the loss of one Br atom from adsorbed MoBr4 to the Mo(110) surface, leaving MoBr3* and Br*, at a NH precoverage of 10.7 per nm² (1.12 nm² cell) was studied in RPBE//rev-vdW-DF2 (remark: the clean surface's value is doubtful), where its energy of the transition state less that on the clean surface, both relative to the gas equals 3.37 eV.

Within rev-vdW-DF2, the reaction HCOOH* → HCOO* + H* on Ru(10-15) precovered with 0.6 cymene per nm² (1.69 nm² cell, cymene: p-cymene) (remark: this method missed its lab check on clean surfaces' barriers; the search may have missed a lower arrangement of the layer; the clean surface's value is doubtful; the clean surface's cell may differ in width) is found to have an energy of the transition state less that on the clean surface, both relative to the gas of -0.01 eV.